According to ωB97M-V/SMD//B3LYP-D4, the aqueous-phase reaction H$_2$O$_2$ + SiF$_3$(N(SiH$_3$)$_2$) → SiF$_3$(OOH) + SiH$_3$(NHSiH$_3$) (1 M undissociated species in pure water, implicit solvent only) (remark: checked against only a few measurements) has a Gibbs energy of reaction at 25 °C of 2.9 kJ/mol and an electronic energy of reaction of 9.8 kJ/mol.